{"compound": "reaction Ir(acac)3(g) + AlH3(N(CH3)3)(g) → IrAl(s) + 6 C2H4(g) + 3 HCHO(g) + HCN(g) + 2 CO(g) + H2O(g)", "system": "acac: acetylacetonate", "method": "RPBE//rev-vdW-DF2", "remark": "this method missed its lab check, putting depositions too far uphill", "ΔE_rxn (electronic) [eV]": 4.87, "free energy change of the reaction at 200 °C, 1 bar of each gas [eV]": -4.43, "free energy change of the reaction at 300 °C, 1 bar of each gas [eV]": -6.20, "free energy change of the reaction at 400 °C, 1 bar of each gas [eV]": -7.94}
{"compound": "nickel–zirconium neutral-atom pair in isolation", "system": "lowest electronic state found, classical scattering by the repulsive part of the potential, Ni striking Zr at rest, by laboratory energy", "method": "scalar-relativistic r²SCAN", "remark": "not checked against measurements", "cross-section for nuclear stopping at an energy of 164 eV [eV Å²]": 286, "cross-section for nuclear stopping at an energy of 493 eV [eV Å²]": 554, "cross-section for nuclear stopping at an energy of 1643 eV [eV Å²]": 1070, "cross-section for nuclear stopping at an energy of 4930 eV [eV Å²]": 1690}
{"compound": "β-Ga2O3", "space_group": "No. 12", "system": "native O interstitial next to a native O interstitial, in its lowest form at each charge", "method": "r2SCAN", "remark": "not checked against measurements", "lowest eigenvalue of the elastic dipole tensor in charge state 0 (positive for lattice expansion) [eV]": 6.9, "intermediate eigenvalue of the elastic dipole tensor in charge state 0 (positive for lattice expansion) [eV]": 13.2, "P1 in the 0 charge state (elastic dipole principal values ordered P1 ≥ P2 ≥ P3, positive for dilatation of the crystal) [eV]": 43.5}
{"compound": "Si atom adsorbed on the Al-terminated Al3Ti(110) surface", "method": "r²SCAN+rVV10//rev-vdW-DF2", "remark": "the same calculation in rev-vdW-DF2 missed its lab check", "energy of formation from SiH4(g) and H2(g) [eV]": -0.20}
{"compound": "WC(50-52) twin GB (WC prototype)", "method": "PBEsol", "remark": "not checked against measurements", "σGB (grain boundary energy) [J/m²]": 3.498}
{"compound": "the gas-phase ligand exchange HfF4 + AlH(CH3)2 → HfHF3 + Al(CH3)2F", "method": "ωB97M-V//ωB97X-D3(BJ)", "remark": "not checked against measurements", "enthalpy change of the reaction at 298 K [kJ mol⁻¹]": 16.1, "ΔrG(100 °C, 1 bar) [kJ mol⁻¹]": 10.9, "ΔrG(200 °C, 1 bar) [kJ mol⁻¹]": 9.6, "ΔrG(300 °C, 1 bar) [kJ mol⁻¹]": 8.3, "ΔrG(400 °C, 1 bar) [kJ mol⁻¹]": 6.9}
{"compound": "an O vacancy holding one H in amorphous In-Ga-Zn oxide (In:Ga:Zn = 1:1:2)", "system": "charge +1, with H bonded to In at 1.81 Å, Zn at 1.82 Å, and 2.92 Å from the nearest O", "method": "r2SCAN", "remark": "a learned potential made the glass; this method's wavenumbers just missed their lab check", "largest harmonic wavenumber of the hydrogen vibrations [cm⁻¹]": 1515, "Bader charge of H [e]": -0.41}
{"compound": "wurtzite AlN doped with 33.3% La on the cation sites", "system": "(0001) film at -3% biaxial strain, one quasi-random Al32La16N48 cell", "method": "PBEsol", "remark": "not checked against measurements", "a-axis lattice parameter [Å]": 3.275, "c-axis lattice constant [Å]": 5.532}
{"compound": "gaseous SbClBr2", "system": "name: dibromochloroantimony", "method": "binary-encounter-Bethe (BEB) theory on Hartree-Fock orbitals with an ωB97M-V threshold", "remark": "not checked against measurements", "maximum total electron-impact ionization cross section [Å²]": 14.8, "position of the maximum in the electron ionisation cross-section [eV]": 62}
{"compound": "the asymmetric 19.1° tilt grain boundary about [111], (-1 5 -4)/(-1 2 -1) in fcc Ir", "method": "r2SCAN", "distance from the center of the largest interstitial hole to the nearest nucleus [Å]": 2.20}
{"compound": "gas-phase reaction B(NHtBu)3 → B(NHtBu)2 + NHtBu", "method": "r²SCAN-D4//PBE0-D3(BJ)", "remark": "not checked against measurements", "BDE_298 [kJ mol⁻¹]": 432.3}
{"compound": "ZrHfO4", "space_group": "No. 7", "system": "N on the O site next to C on the O site, polar orthorhombic phase, Hf and Zr in alternate (001) planes, charge +3, on the O site with 2 Hf at 2.04 to 2.13 Å and 1 Zr at 2.17 Å and the O site with 2 Hf at 2.13 to 2.25 Å and 2 Zr at 2.13 to 2.26 Å", "method": "r2SCAN", "Bader charge of one O atom 3.9 Å from the defect center [e]": -1.33, "Bader charge of one O atom 4.0 Å from the defect center [e]": -1.32, "Bader charge of one O atom 4.7 Å from the defect center [e]": -1.30}
{"compound": "SiH2(NHtBu)2 adsorbed on β-Si3N4(0001) with 6.0 OH and 6.0 NH per nm²", "system": "coverage 0.67 per nm², intact", "method": "r²SCAN+rVV10", "remark": "not checked against measurements; the surface is metastable, as it has a lower form", "Ead (negative values indicate attraction to the surface) [eV]": -0.91}
{"compound": "quartz (SiO2)", "space_group": "No. 154", "system": "H on the O site", "method": "r²SCAN with HSE06 band edges", "remark": "such peaks were too low in GaN; this method missed its lab check on levels", "peak emission energy Eem for hole capture at charge 0 (if radiative) [eV]": 3.26}
{"compound": "clean Si(100)-p(2×2) with buckled dimers", "system": "C atom (bonded to 3 H and Si; one of 3 alike) of intact adsorbed SiMe3F, coverage 0.85 per nm²", "method": "r²SCAN ΔSCF on r²SCAN+rVV10 geometries", "remark": "its lab check passed, but had no case like this; at best metastable, as a reacted form is lower", "carbon 1s ionisation energy referred to the adsorbate-free surface's vacuum level after calibration against a single measured line [eV]": 289.92}
{"compound": "bare W(110)", "system": "Cl atom (bonded to 3 W of the surface) of reacted MoO2Cl2 (split into ClMoO2 (on W) and Cl (on W)), coverage 0.88 per nm²", "method": "PBEsol ΔSCF on r²SCAN+rVV10 geometries", "remark": "its lab check passed, but had no case like this; other products may be lower", "binding energy Eb of the chlorine 2p3/2 level with respect to the Fermi energy after calibration to one experimental line [eV]": 199.61}
{"compound": "H3PO4-induced splitting of Ga(OH)2(H2O)-AsH2 (GaAs model cluster) at its Ga–As bond under aqueous conditions", "system": "no further explicit waters, etchant at 1 mol/L, a path on which the metal first binds the new group", "method": "ωB97M-V/C-PCM//B3LYP-D4", "remark": "this method missed its lab check; no saddle was found, so a constrained structure stands in for it; includes the metal's uptake of water; the metal may hold too few waters", "Gibbs free energy of TS3 (Ga-As bond cleavage) relative to the separated reactants at 25 °C [kJ mol⁻¹]": -0.9}
{"compound": "gaseous tricarbonyl(2,3-dimethylbutadiene)ruthenium (Ru(dmbd)(CO)3)", "system": "C atom (bonded to 3 H and C; one of 2 alike), isolated molecule", "method": "HSE06 ΔSCF on r²SCAN+rVV10 geometries", "remark": "its lab check passed, but lacked some of these elements", "carbon 1s ionisation energy referred to the vacuum level and calibrated against one measured line [eV]": 290.90, "XPS chemical shift of C 1s vs. C bonded to 4 H in CH4(g) [eV]": 0.06}
{"compound": "CHCHCHCHC adsorbed on Si-terminated tetragonal MoSi2(112)", "method": "rev-vdW-DF2", "remark": "the surface itself rearranges", "q_Bader(ads) [e]": -4.00, "ΔWF on adsorption, 1.24 nm² per adsorbate [eV]": -0.44, "highest adsorbate normal-mode frequency (harmonic approximation) [cm⁻¹]": 3008}
{"compound": "AlH(CH3)2F(a) → AlH(CH3)2(a) + F(a) on the Al-terminated (100) face of RuAl", "method": "r²SCAN+rVV10//rev-vdW-DF2", "remark": "the same calculation in rev-vdW-DF2 missed its lab check", "activation energy from the adsorbed reactant [eV]": 0.66}
{"compound": "amorphous InGaZnO4 cooled from the melt at 3 K/ps", "system": "O atom (bonded to 2 In and 2 Zn; 2.98 Å from the defect) at an O vacancy holding two H (charge 0; as two H on metals; the missing O was bonded to 2 In, 1 Ga and 1 Zn; nearest metals Ga at 1.7 Å, Zn at 2.0 Å, In at 2.2 Å, In at 2.6 Å and Zn at 3.3 Å)", "method": "LAK on r²SCAN geometries", "remark": "such values missed their lab check; a learned potential made the glass", "electric quadrupole coupling constant C_Q of the O-17 nucleus [MHz]": -1.71}
{"compound": "4H-SiC", "system": "F interstitial", "method": "HSE06", "nearest-neighbor F-C distance (charge state +1) [Å]": 1.47, "nearest-neighbor F-Si distance (charge state -1) [Å]": 1.87}
{"compound": "amorphous mixed oxide of indium, gallium and zinc in the atomic proportions 1:4:1", "system": "Ga atom (bonded to 4 O at 1.81 to 1.86 Å), defect-free, quenched sample 1", "method": "HSE06 on r²SCAN geometries", "remark": "such values missed their lab check; a learned potential made the glass", "C_Q(⁷¹Ga) [MHz]": 18.9}
{"compound": "Si-doped (20-21)[1-210] symmetric tilt GB in hcp Ru", "system": "one solute atom per 0.72 nm²", "method": "RPBE", "remark": "only its sign in r2SCAN was checked against measurements", "Δ(2γ_int) per solute atom in the Rice-Wang model, solute at its most stable site on either fracture surface (negative = embrittling) [eV]": -0.78}
{"compound": "zinc-blende AlAs", "space_group": "No. 216", "system": "Cu on the Al site, in the growth that favours it most, with chemical potentials relative to the elements of 0 eV for Cu and -1.24 eV for Al", "method": "r²SCAN with HSE06 band edges", "remark": "not checked against measurements", "E_form at the VBM (q = -2) [eV]": 3.56}
{"compound": "amorphous mixed oxide of indium, gallium and zinc in the atomic proportions 1:3:2", "system": "Ga atom (bonded to 4 O; 3.98 Å from the defect) at an O vacancy holding two H (charge +2; as one H on metal and a hydroxyl; the missing O was bonded to 2 Ga and 1 Zn; nearest metals Ga at 1.7 Å, Zn at 1.9 Å, Ga at 2.5 Å, Ga at 3.1 Å and In at 3.5 Å)", "method": "HSE06 on r²SCAN geometries", "remark": "such values missed their lab check; a learned potential made the glass", "C_Q(⁷¹Ga) [MHz]": 9.9}
{"compound": "Cu2O(100) with 5.6 bridging OH/nm² (model of native copper oxide)", "system": "reaction HfCp2Me2 → Hf(C5H5)2Me* + Me* (with one of the surface's OH pulled off it and onto the Hf in the product's settled form, so that the unit has no bond to the surface; HfCp2Me2 = bis(cyclopentadienyl)dimethylhafnium), 1.43 nm² cell", "method": "HSE06-D3(BJ)//r²SCAN+rVV10", "remark": "not checked against measurements; a product has no bond to the surface, and might desorb", "reaction energy to the adsorbed products relative to the separated reactants (annealed surface) [eV]": -1.91}
{"compound": "O vacancy with 2 added F atoms near the amorphous Al2O3/amorphous InGaZnO4 interface", "system": "2.5 Å into the amorphous InGaZnO4 from interface 2", "method": "r2SCAN", "remark": "one site in one model; shallow levels aren't counted", "charge state stable throughout the band gap of amorphous InGaZnO4 [e]": 0.00}
{"compound": "amorphous mixed oxide of indium, gallium and zinc in the atomic proportions 3:1:2", "system": "O atom (bonded to 2 In and 1 Ga; 3.06 Å from the defect) at an O vacancy holding two H (charge +2; as one H on metal and a hydroxyl; the missing O was bonded to 2 In and 1 Ga; nearest metals In at 2.1 Å, In at 2.4 Å, Ga at 2.4 Å, Ga at 3.2 Å and Zn at 3.5 Å)", "method": "r2SCAN", "remark": "such values missed their lab check; a learned potential made the glass", "electric quadrupole coupling constant C_Q of the O-17 nucleus [MHz]": 5.63, "electric-field-gradient (EFG) asymmetry η": 0.47}
{"compound": "RuSi", "space_group": "No. 221", "system": "(112) antiphase boundary, with a shift of 1/2[11-1], after sliding sideways from the ideal structure", "method": "r2SCAN", "remark": "this method missed its lab check", "planar fault energy [mJ/m²]": 942}
{"compound": "ZrO2", "space_group": "No. 29", "system": "As on the O site, on the 4a site with 3 Zr + 1 O neighbours at a mean 2.23 Å", "method": "r2SCAN", "nearest-neighbor As-O distance (charge state +5) [Å]": 1.80, "off-center distance of the As dopant, charge state +5 [Å]": 1.60, "nearest-neighbor As-O distance (charge state +3) [Å]": 1.88, "off-center distance of the As dopant, charge state +3 [Å]": 1.19, "nearest-neighbor As-O distance (charge state +1) [Å]": 1.93, "off-center distance of the As dopant, charge state +1 [Å]": 0.71}
{"compound": "surface reaction COOH_ads → CO2_ads + H_ads on CoAl(110), Al/Co termination", "method": "optB88-vdW//rev-vdW-DF2", "remark": "not checked against measurements", "reaction energy with each species adsorbed separately [eV]": -0.55}